Task: estimate the LDA on PBEsol geometries result for randomly placed Pt atoms on Ir sites in Ir (space group Fm-3m) (25.0 per 100 lattice sites).
Answer: density of states at the Fermi level 1.1 states/(eV atom)

Q: What does DFT-r2SCAN give for an O atom (bonded to 3 In and 1 Zn; to 4 In and 1 Zn without the defect; 3.03 Å from the defect) at an O vacancy with one H 3.5 Å away (charge -1; as H on metal; the missing O was bonded to 1 In and 3 Zn; the metals nearest to the vacant site are In at 1.6 Å, In at 1.8 Å, Zn at 2.0 Å, Zn at 3.6 Å and In at 3.9 Å) in amorphous InGaZnO4 generated with a cooling rate of 270 K/ps (remark: not checked against measurements; a learned potential made the glass; metals trap two of the electrons, and in HSE06 such forms are almost never as stable as charge +1; includes a lasting rearrangement of the glass; without the cell's charged background, about 0.2 eV higher per unit of positive charge; with the core hole its sign may differ)?
A: The initial-state O 1s binding-energy shift (relative to its element's mean in the defect-free film) is 0.27 eV and the initial-state O 1s binding-energy shift (relative to the same atom without the defect) is 0.07 eV.

Task: estimate the DFT-r2SCAN result for decohesion between adjacent (110) planes in ZrN (space group Fm-3m) (both surfaces Zr–N terminated, initial interplanar distance 1.62 Å at the cleavage plane) (remark: r2SCAN probably overstates the clean faces' magnetism).
Answer: rigid separation energy (at a rigid opening of 0.15 Å) 0.173 J/m², rigid separation energy (at a rigid opening of 0.3 Å) 0.595 J/m², rigid separation energy (at a rigid opening of 0.45 Å) 1.149 J/m², rigid separation energy (at a rigid opening of 0.6 Å) 1.752 J/m², rigid separation energy (at a rigid opening of 0.8 Å) 2.544 J/m² and rigid separation energy (at a rigid opening of 1.05 Å) 3.425 J/m²

Q: What does DFT-PBEsol give for the band of the bend of OH bonded to Si (the 2nd highest in wavenumber of 3 such; one mode per cell) at the reacting site after the step O-H* + O-MoOCl3* → (O)2MoOCl2* + HCl (earlier: MoOCl4 binds at O-H and loses Cl as HCl) on amorphous SiO2 surface carrying 4.1 × 10¹⁴ OH/cm² (cell area 1.5 nm²) (remark: not checked against measurements; one small patch, and a learned potential made the glass; another conformer than in r2SCAN+rVV10; the product may have lower forms; rough, from few k-points)?
A: The infrared intensity (per cell, summed over both in-plane directions) is 190 km/mol.

Task: estimate the optB86b-vdW on r²SCAN geometries result for an In_i center in ZrB2 (space group P6/mmm) (remark: not checked against measurements; may not be converged with the cell's size; it pushes an atom of B off its site).
Answer: solution energy (against bulk In) 11.31 eV

Task: estimate the PBEsol on HSE06 geometries result for P_C-Mg_Si in 4H-SiC (4H polytype, charge 0, spin 1/2, on the quasi-cubic site of C and the quasi-cubic site of Si, about Cs symmetry, nucleus: Mg with 4 C at 2.03 to 2.53 Å and 1 P at 2.34 Å, part of the defect, 2.13 Å from the atom with the most spin) (remark: the isotropic part lacks core polarization).
Answer: isotropic ²⁵Mg hyperfine coupling a 1.94 MHz and axial ²⁵Mg hyperfine coupling b (A∥ = a + 2b) -2.42 MHz

Q: What does LC-ωPBE-D3(BJ)/SMD//B3LYP-D4 give for the NH3-assisted Ta-O hydrolysis step in aqueous etching of Ta2O5 (modeled by the TaO(OH)2-OTaO(OH)2 cluster) (reactants plus 3 explicit H2O, etchant conc. 1 M, hydrolysis route) (remark: this method missed its lab check; rough, as its top isn't a saddle; the metal has fewer neighbors than in many solids, so may react far more easily than its film; the metal may hold too few waters; ωB97M-V's barriers on metals are below measured ones; forms with a further bridge, which can be much lower, were left out)?
A: The Gibbs energy barrier at 25 °C (largest rise from the reactants or any minimum reached first) is 65.2 kJ/mol and the log10 of the Eyring rate per bond in s⁻¹ (25 °C, 1 mol/L of etchant) is 1.4.

Task: estimate the RPBE//rev-vdW-DF2 result for the loss of one F atom from adsorbed MoF5 to the Mo(110) surface, leaving MoF4* and F*, at a CH3 precoverage of 7.1 per nm² (surface cell area 1.12 nm²) (remark: the layer rearranges into a higher form than its reference, and a lower one may exist; the barrier may be too high, as the path starts above the reactants' lowest state).
Answer: activation barrier from the adsorbed reactant 0.63 eV